Computed values

compound; space group; functional; result
Pd4PtBi; C2/m; r2SCAN; ρ × λ (worst axis) 18.4 ×10⁻¹⁶ Ω m²
V5Cr4Pd; P4/mmm; r2SCAN; "ρ × λ (worst axis) 22.0 ×10⁻¹⁶ Ω m²; transport spin polarization -23 %"